DFT results

crystal; system; functional; remark; result
conversion of cyclo[CH(SiI3)CHCHCHCH]* to cyclo[CH(SiI2)CHCHCHCH]* + I* over PtSi(011) (Si-terminated, axes chosen so that b < a < c); -; r2SCAN+rVV10//rev-vdW-DF2; not checked against measurements; ΔEr (each adsorbed species calculated separately) -1.34 eV
the reaction CH3NH* → CH3* + NH* on Ru(10-15); -; r2SCAN+rVV10//rev-vdW-DF2; not checked against measurements; ΔEr (each adsorbed species calculated separately) -0.56 eV
pristine Mo(110); "reaction Ru(tmm)(CO)3 → C7H5O3Ru* + H* (by C-H scission; Ru(tmm)(CO)3 = tricarbonyl(trimethylenemethane)ruthenium) at a full inhibitor layer of ethanol (bound by EtOH → C2H5O* + ½ H2; 5.9 per nm²), surface cell area 1.54 nm²"; rev-vdW-DF2//r2SCAN+rVV10; "not checked against measurements; the inhibitors move aside, over an unknown barrier"; reaction energy to the adsorbed products, relative to the separated reactants -0.23 eV
amorphous SiO2 surface bearing 4.1 OH groups per nm²; "reaction [C2H3O2]* + Ru(chd)(CO)3 → [C2H3O2]Ru(chd)(CO)2* + CO (Ru(chd)(CO)3 = tricarbonyl(1,3-cyclohexadiene)ruthenium) at a full inhibitor layer of acetic acid (bound by AcOH + OH* → C2H3O2* + H2O; 3.4 per nm²), surface cell area 1.45 nm²"; HSE06-D3(BJ)//r2SCAN+rVV10; "not checked against measurements; one patch of a glass that a learned potential made; the slab has a lower form"; "reaction energy to the adsorbed products, relative to the separated reactants 0.54 eV; reaction energy between isolated reactants and isolated products 0.86 eV"
reaction Mo((CH3)3CN)2(N(CH3)2)2* → Mo((CH3)3CN)2(N(CH3)2)* + N(CH3)2* on Si-terminated hexagonal MoSi2(10-11); -; optB88-vdW//rev-vdW-DF2; this method puts whole depositions too far uphill; ΔEr (each adsorbed species calculated separately) -1.60 eV
otherwise hydrogen-terminated Si(001) 2x1 surface with rebonded SB-type steps; "reaction SiH2Cl* + H* → SiH2* + HCl(g) (elimination from an adsorbed fragment; the group's Cl leaves with the other site's H, and its Si atom bonds to that site) at two neighbouring rebonded atoms at a step's foot (Si-SiH2Cl and Si-H), 4.73 nm² supercell"; ωB97M-V//r2SCAN+rVV10 with a CCSD(T) cluster correction; not checked against measurements; "reaction energy ΔEr to the isolated products 2.18 eV; reaction energy to the adsorbed products, before desorption 1.97 eV; E_des of the gaseous product 0.21 eV"
SiBrCl2(ads) → SiCl2(ads) + Br(ads) on Si-terminated TaSi2(10-12); -; optB88-vdW//rev-vdW-DF2; not checked against measurements; ΔEr (each adsorbed species calculated separately) -0.27 eV
the reaction COOH* → COH* + O* on Rh(111); -; rev-vdW-DF2; not checked against measurements; ΔEr (each adsorbed species calculated separately) -0.10 eV
reaction AlCpCl* → Al(Cp)* + Cl* on Al/Ni-terminated NiAl(110); -; rev-vdW-DF2; this method puts whole depositions too far uphill; ΔEr (each adsorbed species calculated separately) 0.04 eV
reaction MoCpN* → MoN* + (Cp)* on Mo/N-terminated β-Mo2N(001); -; r2SCAN+rVV10//rev-vdW-DF2; this method puts whole depositions too far uphill; ΔEr (each adsorbed species calculated separately) 0.74 eV
the reaction Ti(CH3CH(CH3)O)4* → Ti(CH3CH(CH3)O)3* + CH3CH(CH3)O* on Al-terminated Al3Ti(110); -; rev-vdW-DF2; this method puts whole depositions too far uphill; ΔEr (each adsorbed species calculated separately) 0.15 eV
amorphous Si44O66 cell representing SiOₓ at x = 1.5; reaction Si-O + H2O → Si-OH + H-O of one molecule with one Si-O bond, a single 1.63 Å bond, picked for its low product energy, between the attacked Si (bound to 4 O) and the leaving O (bound to 2 Si, bond angle 153°); PBE0-D3(BJ) on r2SCAN+rVV10 geometries; "the same calculation in r2SCAN+rVV10 missed its lab check on reaction energies; the glass is a bond-switching model"; ΔE_rxn (vs. free molecule + empty glass, negative = favourable) -0.34 eV
amorphous Al2O3 surface bearing 7.2 OH groups per nm²; "reaction [C2H3O2]* + Mo(PhEt)2 → [C2H3O2]Mo(PhEt)* + PhEt (Mo(PhEt)2 = bis(ethylbenzene)molybdenum) at a full inhibitor layer of acetic acid (bound by AcOH + OH* → C2H3O2* + H2O; 5.4 per nm²), surface cell area 1.11 nm²"; r2SCAN+rVV10; "not checked against measurements; one patch of a glass that a learned potential made; the reference layer relaxed to a lower form; the slab has a lower form"; reaction energy between isolated reactants and isolated products 0.98 eV
hydrogen-terminated AlN(0001) surface; "reaction Al(CH3)3(g) + H* → Al(CH3)2* + CH4(g) (exchange with a surface group; the molecule's C atom bonds to the surface group's H atom, and the rest of the molecule stays on the surface) at a surface Al atom, H coverage of 3/4 monolayer, surface supercell of 1.00 nm²"; rev-vdW-DF2//r2SCAN+rVV10; "not checked against measurements; other bonds change too"; "energy of the separated products relative to the separated reactants -1.75 eV; reaction energy excluding product desorption (separated reactants to adsorbed products) -1.86 eV; E_des of the gaseous product 0.11 eV"
surface decomposition of CH3CHCH* to CH3CCH* + H* on the Al termination of θ-CuAl2(001); -; r2SCAN+rVV10//rev-vdW-DF2; not checked against measurements; ΔEr (each adsorbed species calculated separately) 0.66 eV
non-crystalline GeO2; reaction Ge-O + H2 → Ge-H + H-O of one molecule with one Ge-O bond, one bond selected for low TS and product energies, r = 1.77 Å, CN(attacked Ge) = 4 O, CN(leaving O) = 2 Ge, angle at the leaving atom 114°; PBE0-D3(BJ) on r2SCAN+rVV10 geometries; "the same calculation in r2SCAN+rVV10 missed its lab check on reaction energies; a learned potential made the glass; reducing the cations instead may be far more favourable"; ΔE_rxn (vs. free molecule + empty glass, negative = favourable) -0.80 eV
H-covered Si(001)-2×1, with its top two layers of Ge; "reaction H* + H* → H2(g) (recombinative desorption; both atoms leave one Ge atom) with both atoms from the first of two neighbouring top atoms that aren't dimerised (GeH-H and GeH-H), 2.36 nm² supercell"; HSE06-D3(BJ)//r2SCAN+rVV10; not checked against measurements; "reaction energy ΔEr to the isolated products 0.89 eV; reaction energy to the adsorbed products, before desorption 1.03 eV"
SiBr3CH3_ad → SiBr2CH3_ad + Br_ad on TiSi2(021) (C49 phase, Si termination, axes b > c > a); -; rev-vdW-DF2; not checked against measurements; ΔEr (each adsorbed species calculated separately) -1.26 eV
the reaction Ru(acac)2* + H* → Ru(acac)* + Hacac* on Ru/Si-terminated CsCl-type RuSi(110); Hacac: acetylacetone (enol), acac: acetylacetonate; rev-vdW-DF2; this method puts whole depositions too far uphill; ΔEr (each adsorbed species calculated separately) 0.49 eV
formation of cyclo[CCHCHCHCH]* and H* from a chemisorbed Cp ligand on Co(0001); -; r2SCAN+rVV10//rev-vdW-DF2; not checked against measurements; ΔEr (each adsorbed species calculated separately) 0.69 eV
pristine W(110); "reaction MoCl5 → MoCl4* + Cl* at a full inhibitor layer of pentanenitrile (bound by BuCN → C5H8N* + ½ H2; 2.7 per nm²), surface cell area 1.48 nm²"; optB88-vdW//r2SCAN+rVV10; "not checked against measurements; the inhibitors move aside, over an unknown barrier"; reaction energy to the adsorbed products, relative to the separated reactants -1.66 eV
amorphous HfO2 surface bearing 6.7 OH groups per nm²; "reaction O-H* + MoCl5 → O-MoCl4* + HCl at a full inhibitor layer of butylphosphonic acid (bound by BuPO3H2 + OH* → PC4H10O3* + H2O; 3.3 per nm²), less one molecule per cell,, surface cell area 1.19 nm²"; HSE06-D3(BJ)//r2SCAN+rVV10; "not checked against measurements; a product has no bond to the surface, and might desorb; one patch of a glass that a learned potential made; the separated products may be too high"; reaction energy between isolated reactants and isolated products -1.32 eV
surface reaction Al(N(CH3)2)2(acac)(ads) → Al(N(CH3)2)(acac)(ads) + N(CH3)2(ads) on Al/Co-terminated CoAl(110); acac: acetylacetonate; optB88-vdW//rev-vdW-DF2; this method puts whole depositions too far uphill; ΔEr (each adsorbed species calculated separately) -0.21 eV
surface reaction SiHF2* → SiF2* + H* on the Si-terminated IrSi(011) surface (axes b < a < c); -; optB88-vdW//rev-vdW-DF2; not checked against measurements; ΔEr (each adsorbed species calculated separately) -0.25 eV